Simulation summary

h-BN, B_N, at the measured lattice, charge +1, spin 1/2, about C1 symmetry, nucleus: B with 2 N at 1.41 to 1.44 Å and 1 B at 1.71 Å, 1.71 Å from the atom with the most spin
functional: DD-PBE0 on HSE06 geometries
remark: the state is in doubt
isotropic component of the boron-11 hyperfine interaction: 79.1 MHz
¹¹B anisotropic hyperfine constant b (A∥ = a + 2b): 13.2 MHz
CQ(¹¹B): 4.01 MHz
spin density integrated over the atom's Voronoi cell: 0.135 electrons

Ge, S_Ge-B_Ge, at the measured lattice, charge 0, spin 1/2, about Cs symmetry, nucleus: B with 1 S at 2.01 Å and 3 Ge at 2.13 to 2.18 Å, part of the defect, 4.16 Å from the atom with the most spin
functional: hybrid DFT (HSE06)
remark: in a test radical the isotropic part was over 25% off the all-electron value
isotropic component of the boron-11 hyperfine interaction: -1.20 MHz
¹¹B anisotropic hyperfine constant b (A∥ = a + 2b): 1.03 MHz